First-principles data

With HSE06, we obtain for a V_F^{0} center (site 1 of 2) in CsH4AlO2F4 in C2/c, monoclinic (simulation box of 24 atoms) a cell spin magnetic moment of 1 μ_B and a maximum site-projected spin moment of 0.045 μ_B. With PBEsol, we obtain for a V_Si^{0} center (site 1 of 3) in ordered TiPtGe0.25Si0.75 in R3m, rhombohedral (simulation box of 36 atoms) (remark: doubtful: the moment doesn't fit the electron count, so bands are partly filled on this k-mesh) a cell spin magnetic moment of 0.926 μ_B and a maximum site-projected spin moment of 0.094 μ_B. Calculations on a Bi_Pt center (site 1 of 2) in Pt3VS8 in P-3m1, trigonal (1 of 9 replaced) with r²SCAN+D3(BJ) (remark: doubtful) yield a cell spin magnetic moment of 3.985 μ_B. With PBEsol, we obtain for a P_Se center in NbNa3S2Se2 in Fmm2, orthorhombic (1 of 8 replaced) (remark: doubtful: the moment doesn't fit the electron count, so bands are partly filled on this k-mesh) a cell spin magnetic moment of 0.847 μ_B and a maximum site-projected spin moment of 0.253 μ_B. With PBEsol, we obtain for a Cr_Hf center in hafnium triselenide in P21/m, monoclinic (1 of 8 replaced) a cell spin magnetic moment of 2 μ_B and a maximum site-projected spin moment of 2.856 μ_B. With r²SCAN+rVV10, we obtain for a Vac_O^{0} center (next to 1 Mo) in MoV2TiO10 in P4, tetragonal (simulation box of 28 atoms) a cell spin magnetic moment of 2 μ_B. With r2SCAN, we obtain for an Ag_i^{0} center in Ag3FrS2 in P-3m1, trigonal (simulation box of 36 atoms) (remark: doubtful: the moment doesn't fit the electron count, so bands are partly filled on this k-mesh) a cell spin magnetic moment of 0.778 μ_B and a maximum site-projected spin moment of 0.170 μ_B. With r2SCAN, we obtain for a V_O^{0} center (site 3 of 3) in lithium manganese orthosilicate in Pmn21, orthorhombic (simulation box of 32 atoms) a cell spin magnetic moment of 20 μ_B and a maximum site-projected spin moment of 4.243 μ_B.